DFT results

Calculations on amorphous Ni50Ta50 with one Ni atom replaced by In (unweighted average over sites) with PBEsol on r2SCAN geometries (remark: not checked against measurements; a learned potential made the glass; only 2 sites gave a value; sites were chosen for an easy hop of the host's atom) yield a dopant–vacancy pair binding energy, adjacent Ni vacancy, positive if attractive of 0.30 eV.
With r2SCAN, we obtain for Pd on Ni's site in amorphous Ni50Ta50 (mean over sites) (remark: not checked against measurements; a learned potential made the glass; only 2 sites gave a value; sites were chosen for an easy hop of the host's atom) a dopant–vacancy pair binding energy, adjacent Ni vacancy, positive if attractive of 0.20 eV and an energy barrier for hopping into an adjacent Ni vacancy of 1.51 eV.